Compound & Symmetry & System & Functional & Remark & Result \\
\hline
wurtzite gallium nitride & P6$_{3}$mc & calcium substituting for gallium next to iron substituting for gallium, charge +1, spin 5/2, about Cs symmetry, nucleus: Ca with 4 N at 2.20 to 2.31 Å, part of the defect, 3.2 Å from the atom with the most spin & r²SCAN on HSE06 geometries & the ground state is unsure & calcium-43 NQCC -2.83 MHz; atomic spin population (Voronoi partitioning) 0.036 electrons \\
monoclinic gallium(III) oxide & - & calcium substituting for gallium next to lithium substituting for gallium, charge 0, spin 1/2, on the Ga site with 4 O at a mean 1.84 Å and the Ga site with 6 O at a mean 2.00 Å, about C1 symmetry, nucleus: Ca with 6 O at 2.15 to 2.44 Å, part of the defect, 2.43 Å from the atom with the most spin & HSE06 hybrid DFT & - & calcium-43 NQCC -5.46 MHz; asymmetry parameter η 0.42; atomic spin population (Voronoi partitioning) 0.001 electrons \\